Computed values

Within GLLB-SC, B<sub>2</sub>NP in P-6m2, #187 is found to have a calculated lowest direct band-gap energy E<sub>dir</sub> of 0.726 eV. Within GFN1-xTB (tight binding), anatase titanium dioxide (remark: doubtful) is found to have an effective mass of electrons of 1.04 mₑ. Experiment gives it an electron mass of 1 m_e (anatase, approximate).